Computed values

Compound & Case & Method & Remark & 300 °C reverse rate constant per site at unit coverages, log10(k/s⁻¹) \\
\hline
reaction acac* + HI* → Hacac* + I* on Ru(0001) & Hacac: acetylacetone (enol), acac: acetylacetonate & harmonic transition-state theory on optB88-vdW//rev-vdW-DF2 & the same calculation in rev-vdW-DF2 missed its lab check on barriers & -1.1 \\